F₂ adsorbed on silicon (100)-(2×1) terminated with one H per dimer atom, coverage 0.85 per nm², reacted: split into 2 × F (on Si), 1 F-F bond opened | r2SCAN+rVV10 (remark: not checked against measurements) | reactive adsorption energy relative to the gas-phase molecule (negative = exothermic): -8.24 eV
ZrCl₄ adsorbate on a hydroxylated monoclinic HfO₂(1̄11) surface with terminal and bridging OH coverages of 2.3 and 2.3 per nm², respectively, coverage 0.76 per nm², reacted: split into ZrCl3 (on Hf and O) and Cl (on Hf), 1 Zr-Cl bond opened | HSE06-D3//r2SCAN+rVV10 (remark: not checked against measurements; other products may be lower) | reactive adsorption energy relative to the gas-phase molecule (negative = exothermic): -3.44 eV
adsorbed HCl on a hydroxylated α-Al₂O₃(0001) slab with 5.1 terminal OH and 5.1 bridging OH per square nanometre, coverage 0.73 per nm², reacted: split into Cl (unbound) and H (on O), 1 Cl-H bond opened | rev-vdW-DF2//r2SCAN+rVV10 (remark: not checked against measurements; other products may be lower) | reactive adsorption energy relative to the gas-phase molecule (negative = exothermic): -1.09 eV
AlMe2Cl adsorbed on dried amorphous SiO2, with strained, exposed Si and 1.4 free OH per nm², coverage 0.69 per nm², reacted: split into AlCH3Cl (on O) and CH3 (on Si), 1 Al-C bond opened | r2SCAN+rVV10 (remark: this method missed its lab check; one small patch, and a learned potential made the glass; counts from the monomer, though the vapour can be largely dimers; the surface is metastable, as it has a lower form; other products may be lower) | reactive adsorption energy relative to the gas-phase molecule (negative = exothermic): -3.70 eV
AlMe3 adsorbed on bare anatase TiO2(001), coverage 0.78 per nm², reacted: split into AlCH3 (on O) and 2 × CH3 (on Ti), 2 Al-C bonds opened | r2SCAN+rVV10 (remark: not checked against measurements; the real surface's reconstruction is left out; counts from the monomer, though the vapour can be largely dimers; other products may be lower) | reactive adsorption energy relative to the gas-phase molecule (negative = exothermic): -4.05 eV
HF adsorbed on bare monoclinic ZrO2(-111), coverage 0.75 per nm², reacted: split into F (on Zr) and H (on O), 1 F-H bond opened | r2SCAN+rVV10 (remark: not checked against measurements; other products may be lower) | reactive adsorption energy relative to the gas-phase molecule (negative = exothermic): -2.10 eV
O₃ on clean β-Si₃N₄(0001), coverage 0.67 per nm², reacted: split into O (on Si) and O2 (on N and Si), 1 O-O bond opened | rev-vdW-DF2//r2SCAN+rVV10 (remark: not checked against measurements; the surface is metastable, as it has a lower form; other products may be lower) | reactive adsorption energy relative to the gas-phase molecule (negative = exothermic): -5.41 eV
XeF₂ adsorbed on germanium (100)-(2×1) terminated with one Cl per dimer atom, coverage 0.78 per nm², reacted: split into Xe (unbound) and 2 × F (on Ge), 2 Xe-F bonds opened | r2SCAN+rVV10 (remark: not checked against measurements; other products may be lower) | reactive adsorption energy relative to the gas-phase molecule (negative = exothermic): -5.19 eV
SF₄ on unpassivated TiN(100), coverage 0.86 per nm², reacted: split into SF (on Ti) and 3 × F (on Ti), 3 S-F bonds opened | vdW-DF2 (remark: the same calculation in r2SCAN+rVV10 missed its lab check) | reactive adsorption energy relative to the gas-phase molecule (negative = exothermic): -8.54 eV
CF₃ adsorbed on the bare (110) facet of W, coverage 0.88 per nm², reacted: split into CF (on W) and 2 × F (on W), 2 C-F bonds opened | r2SCAN+rVV10 (remark: this method missed its lab check; other products may be lower) | reactive adsorption energy relative to the gas-phase molecule (negative = exothermic): -6.33 eV
SiMe2(NMe2)2 adsorbed on bare α-MoO3(010), coverage 0.77 per nm², reacted: split into SiC5H15N2 (on Mo and O) and CH3O (with O from the surface, unbound), 1 Si-C bond opened | rev-vdW-DF2//r2SCAN+rVV10 (remark: not checked against measurements; other products may be lower) | reactive adsorption energy relative to the gas-phase molecule (negative = exothermic): -0.89 eV
HCl adsorbed on the bare (100) facet of Ni, coverage 1.04 per nm², reacted: split into Cl (on Ni) and H (on Ni), 1 Cl-H bond opened | r2SCAN+rVV10 (remark: this method missed its lab check; other products may be lower) | reactive adsorption energy relative to the gas-phase molecule (negative = exothermic): -2.63 eV
SiMe3(NHSiMe3) adsorbed on bare cubic TaN(100), distorted, coverage 0.65 per nm², reacted: split into SiC3H10N (on Ta) and SiC3H9 (on Ta), 1 Si-N bond opened | rev-vdW-DF2 (remark: the same calculation in r2SCAN+rVV10 missed its lab check; the thin slab distorts; the surface is metastable, as it has a lower form; other products may be lower) | reactive adsorption energy relative to the gas-phase molecule (negative = exothermic): -1.72 eV
Si₂H₆ adsorbed on the bare a-InGaZnO₄ surface (a = amorphous), coverage 0.86 per nm², reacted: split into SiOH3 (with O from the surface, unbound) and SiH3 (on O), 1 Si-Si bond opened | HSE06-D3//r2SCAN+rVV10 (remark: not checked against measurements; one small patch, and a learned potential made the glass; other products may be lower) | reactive adsorption energy relative to the gas-phase molecule (negative = exothermic): -2.56 eV
WCl₆ on unpassivated NiAl(110), coverage 1.08 per nm², reacted: split into WCl4 (on Al and Ni) and 2 × Cl (on Al and Ni), 2 W-Cl bonds opened | r2SCAN+rVV10 (remark: this method missed its lab check; other products may be lower) | reactive adsorption energy relative to the gas-phase molecule (negative = exothermic): -3.71 eV
acetic acid adsorbed on bare rutile SnO2(110), coverage 0.78 per nm², reacted: split into C2H3O2 (on Sn) and H (on O), 1 O-H bond opened | HSE06-D3//r2SCAN+rVV10 (remark: depends on the slab's thickness; other products may be lower) | reactive adsorption energy relative to the gas-phase molecule (negative = exothermic): -3.08 eV